## tetragonal YCu₂BiO₂Se₂ (P4mm, No. 99), Ti at the Y position (Ti_Y), 1 of 4 replaced
PET-OMat-S (machine-learned potential) results
substitution energy: 2.6 eV

## orthorhombic LaLuSc₂O₆ (Imm2, No. 44), Cl at the O position (Cl_O) (site 3 of 3), 1 of 18 replaced
MACE-MPA-0+D3(BJ) (machine-learned potential) results
substitution energy: 2.9 eV

## KNaTa2O6 (Fm-3m), Sr substituting for K, 1 in 4
SevenNet-l3i5 (machine-learned potential) results
substitution energy: -2.0 eV

## monoclinic Sr₃Au₂In₇ (C2/m, No. 12), Sn at the In position (Sn_In) (7-fold site), 1 of 21 replaced
HSE06 results
substitution energy: 0.0 eV

## cubic BNbO₄ (F-43m, No. 216), F at the O position (F_O), 1 of 16 replaced
SevenNet-0 (machine-learned potential) results
substitution energy: 0.0 eV

## monoclinic Cs₃BP₂ (C2/c, No. 15), Sn at the P position (Sn_P), 1 of 8 replaced
HSE06 results
remark: doubtful: it includes the strain energy of another functional's geometry
substitution energy: 2.3 eV

## trigonal ZrSn₃S₆Se₂ (P3m1, No. 156), As at the Se position (As_Se) (next to 3 Zr), 1 of 6 replaced
GAM results
remark: doubtful: it includes the strain energy of another functional's geometry
substitution energy: 2.3 eV

## hexagonal Y₂NbIr₃ (P6₃/mmc, No. 194), Gd at the Y position (Gd_Y), 1 of 12 replaced
r2SCAN results
remark: doubtful: it includes the strain energy of another functional's geometry
substitution energy: 0.3 eV